DFT results

Cu2HgS2SiTe2 [C2]
functional: DFT-HSE06
calculated direct gap Eg^dir: 1.05 eV
calculated band-gap energy (incl. SOC): 0.99 eV

K3DyAs2S8 [C2/c]
functional: DFT-HSE06
remark: 4f levels left out
calculated direct gap Eg^dir: 2.88 eV
calculated band-gap energy (incl. SOC): 2.77 eV